DFT results

According to hybrid DFT (HSE06), O-site C (C_O) in tetragonal rutile SnO2 (charge +3, spin 1/2, about C1 symmetry, nucleus: O with 1 C at 1.38 Å and 2 Sn at 2.25 to 2.29 Å, 1.38 Å from the atom with the most spin) (remark: this charge is never the stable one; a lower, rearranged state exists) has a principal ¹⁷O hyperfine value (smallest in size) of 4.00 MHz, a principal ¹⁷O hyperfine value (middle in size) of 4.79 MHz, a principal ¹⁷O hyperfine value (largest in size) of -20.9 MHz and a core-polarization part of the isotropic ¹⁷O hyperfine coupling of 5.36 MHz. According to hybrid DFT (HSE06), the S–Sn complex (S_O–Sn_Si) in α-quartz SiO2 (P3_221, trigonal) (charge +3, spin 1/2, about C1 symmetry, nucleus: O with 2 Si at 1.59 to 1.63 Å, 3.91 Å from the atom with the most spin) has a principal ¹⁷O hyperfine value (smallest in size) of -0.89 MHz, a principal ¹⁷O hyperfine value (middle in size) of -0.94 MHz, a principal ¹⁷O hyperfine value (largest in size) of -3.31 MHz and a core-polarization part of the isotropic ¹⁷O hyperfine coupling of 0.49 MHz. According to hybrid DFT (HSE06), the N–Sr complex (N_O–Sr_Hf) in HfZrO4 (Pc, monoclinic) (polar orthorhombic phase, Hf and Zr in alternate (001) planes, charge 0, spin 1/2, on the O site with 2 Hf and 1 Zr at a mean 2.11 Å, about C1 symmetry, nucleus: O with 2 Zr at 2.06 to 2.18 Å and 1 Hf at 2.13 Å, 2.68 Å from the atom with the most spin) has a principal ¹⁷O hyperfine value (smallest in size) of -5.88 MHz, a principal ¹⁷O hyperfine value (middle in size) of -6.03 MHz, a principal ¹⁷O hyperfine value (largest in size) of -20.4 MHz and a core-polarization part of the isotropic ¹⁷O hyperfine coupling of 3.66 MHz. At the hybrid DFT (HSE06) level, Al on Si's site next to Ti on Hf's site in HfSiO4 (I41/amd) (charge +1, spin 1, about C1 symmetry, nucleus: O with 1 Si at 1.65 Å, 1 Hf at 2.18 Å and 1 Ti at 2.29 Å, 4.03 Å from the atom with the most spin) shows a principal ¹⁷O hyperfine value (smallest in size) of -5.92 MHz, a principal ¹⁷O hyperfine value (middle in size) of -7.12 MHz, a principal ¹⁷O hyperfine value (largest in size) of -86.8 MHz and a core-polarization part of the isotropic ¹⁷O hyperfine coupling of 22.6 MHz. According to hybrid DFT (HSE06), the N–S complex (N_O–S_O) in monoclinic Ga2O3 (charge 0, spin 1/2, on the O site with 3 Ga at a mean 1.91 Å and the O site with 3 Ga at a mean 1.87 Å, about C1 symmetry, nucleus: O with 3 Ga at 1.84 to 1.94 Å, 3.03 Å from the atom with the most spin) (remark: this charge is never the stable one) has a principal ¹⁷O hyperfine value (smallest in size) of 1.10 MHz, a principal ¹⁷O hyperfine value (middle in size) of 1.13 MHz, a principal ¹⁷O hyperfine value (largest in size) of -7.91 MHz and a core-polarization part of the isotropic ¹⁷O hyperfine coupling of 2.33 MHz. At the hybrid DFT (HSE06) level, O-site Se (Se_O) in monoclinic ZrO2 (P2_1/c, monoclinic) (charge -1, spin 1/2, on the O site with 3 Zr at a mean 2.09 Å, about C1 symmetry, nucleus: O with 4 Zr at 2.14 to 2.28 Å, 2.14 Å from the atom with the most spin) shows a principal ¹⁷O hyperfine value (smallest in size) of 6.44 MHz, a principal ¹⁷O hyperfine value (middle in size) of 9.32 MHz, a principal ¹⁷O hyperfine value (largest in size) of -10.4 MHz and a core-polarization part of the isotropic ¹⁷O hyperfine coupling of 2.59 MHz. According to hybrid DFT (HSE06), a K substitutional on Zn in wurtzite zinc(II) oxide (charge 0, spin 1/2, about Cs symmetry, nucleus: O with 4 Zn at 1.93 to 1.99 Å, 2.85 Å from the atom with the most spin, mean of 2 alike) has a principal ¹⁷O hyperfine value (smallest in size) of 3.22 MHz, a principal ¹⁷O hyperfine value (middle in size) of 3.29 MHz, a principal ¹⁷O hyperfine value (largest in size) of -19.6 MHz and a core-polarization part of the isotropic ¹⁷O hyperfine coupling of 6.39 MHz. At the hybrid DFT (HSE06) level, Rh on Ge's site in rutile GeO2 (P42/mnm) (charge +1, spin 1, about D2h symmetry, nucleus: O with 2 Ge at 1.90 to 1.91 Å and 1 Rh at 1.92 Å, 1.92 Å from the atom with the most spin, mean of 2 alike) shows a principal ¹⁷O hyperfine value (smallest in size) of 2.12 MHz, a principal ¹⁷O hyperfine value (middle in size) of 6.50 MHz, a principal ¹⁷O hyperfine value (largest in size) of -18.2 MHz and a core-polarization part of the isotropic ¹⁷O hyperfine coupling of 7.22 MHz. According to hybrid DFT (HSE06), O-site Se (Se_O) in bixbyite In2O3 (charge +1, spin 1/2, about C1 symmetry, nucleus: O with 4 In at 2.17 to 2.26 Å, 3.31 Å from the atom with the most spin) (remark: this charge is never the stable one) has a principal ¹⁷O hyperfine value (smallest in size) of -9.92 MHz, a principal ¹⁷O hyperfine value (middle in size) of -10.2 MHz, a principal ¹⁷O hyperfine value (largest in size) of -28.1 MHz and a core-polarization part of the isotropic ¹⁷O hyperfine coupling of 4.81 MHz. At the hybrid DFT (HSE06) level, Hf-site vanadium in m-HfO2 (charge -2, spin 3/2, about C1 symmetry, nucleus: O with 3 Hf at 2.07 to 2.12 Å, 2.67 Å from the atom with the most spin) shows a principal ¹⁷O hyperfine value (smallest in size) of -6.02 MHz, a principal ¹⁷O hyperfine value (middle in size) of -6.19 MHz, a principal ¹⁷O hyperfine value (largest in size) of -9.38 MHz and a core-polarization part of the isotropic ¹⁷O hyperfine coupling of 0.60 MHz. According to hybrid DFT (HSE06), the C–La complex (C_O–La_Al) in corundum (Al2O3) (charge +1, spin 1/2, about C1 symmetry, nucleus: O with 1 C at 1.45 Å and 2 Al at 1.86 to 1.98 Å, 1.45 Å from the atom with the most spin) (remark: this charge is never the stable one) has a principal ¹⁷O hyperfine value (smallest in size) of 3.22 MHz, a principal ¹⁷O hyperfine value (middle in size) of 5.10 MHz, a principal ¹⁷O hyperfine value (largest in size) of -31.6 MHz and a core-polarization part of the isotropic ¹⁷O hyperfine coupling of 8.26 MHz. According to hybrid DFT (HSE06), the Na–Na complex (Na_Mg–Na_Mg) in periclase (MgO) (charge -1, spin 1/2, about C2v symmetry, nucleus: O with 4 Mg at 2.00 to 2.07 Å and 2 Na at 2.21 Å, 3.37 Å from the atom with the most spin) (remark: HSE06, which gave the structure, may spread the hole too far) has a principal ¹⁷O hyperfine value (smallest in size) of 2.58 MHz, a principal ¹⁷O hyperfine value (middle in size) of 2.64 MHz, a principal ¹⁷O hyperfine value (largest in size) of -12.0 MHz and a core-polarization part of the isotropic ¹⁷O hyperfine coupling of 4.00 MHz. According to hybrid DFT (HSE06), the F–N complex (F_O–N_O) in cubic Y2O3 (charge -1, spin 1/2, about C1 symmetry, nucleus: O with 4 Y at 2.21 to 2.30 Å, 4.56 Å from the atom with the most spin) (remark: this charge is never the stable one) has a principal ¹⁷O hyperfine value (smallest in size) of -12.1 MHz, a principal ¹⁷O hyperfine value (middle in size) of -12.4 MHz, a principal ¹⁷O hyperfine value (largest in size) of -22.8 MHz and a core-polarization part of the isotropic ¹⁷O hyperfine coupling of 2.22 MHz. At the hybrid DFT (HSE06) level, Ti-site Mo (Mo_Ti) in rutile TiO2 (P4_2/mnm, tetragonal) (charge -1, spin 3/2, about D2h symmetry, nucleus: O with 3 Ti at 1.93 to 2.02 Å, 3.48 Å from the atom with the most spin, mean of 4 alike) shows a principal ¹⁷O hyperfine value (smallest in size) of -0.04 MHz, a principal ¹⁷O hyperfine value (middle in size) of -0.05 MHz, a principal ¹⁷O hyperfine value (largest in size) of -0.79 MHz and a core-polarization part of the isotropic ¹⁷O hyperfine coupling of -0.10 MHz. According to hybrid DFT (HSE06), the F–La complex (F_O–La_Zr) in zircon (ZrSiO4) (charge +1, spin 1/2, about C1 symmetry, nucleus: O with 1 Si at 1.60 Å, 1 Zr at 2.14 Å and 1 La at 2.45 Å, 2.43 Å from the atom with the most spin) (remark: the defect's images may have set the spin's place) has a principal ¹⁷O hyperfine value (smallest in size) of 9.33 MHz, a principal ¹⁷O hyperfine value (middle in size) of 9.52 MHz, a principal ¹⁷O hyperfine value (largest in size) of -33.5 MHz and a core-polarization part of the isotropic ¹⁷O hyperfine coupling of 12.0 MHz. At the hybrid DFT (HSE06) level, the F–O complex (F_O–O_N) in sinoite (Si2N2O) (charge +1, spin 1/2, about C1 symmetry, nucleus: O with 3 Si at 1.72 to 1.86 Å, part of the defect, 1.86 Å from the atom with the most spin) (remark: this charge is never the stable one) shows a principal ¹⁷O hyperfine value (smallest in size) of -150 MHz, a principal ¹⁷O hyperfine value (middle in size) of -151 MHz, a principal ¹⁷O hyperfine value (largest in size) of -191 MHz and a core-polarization part of the isotropic ¹⁷O hyperfine coupling of 8.13 MHz.